Computed values

1. YScGa₄N₆ (space group Cm, no. 8), ε_biax = +2.4% in the (001) plane: DFT (PBE) volume 13.4 Å³ per atom